First-principles data

| crystal | space group | system | functional | result |
|---|---|---|---|---|
| ScMnSi | P-62m | nonmagnetic calculation | DFT-r2SCAN | energy of formation -0.37 eV per atom |
| Na5ReO6 | C2/m | - | DFT-r2SCAN | density 4.65 g/cm³; energy above competing phases -115 meV/atom; cohesive energy 4.41 eV/atom |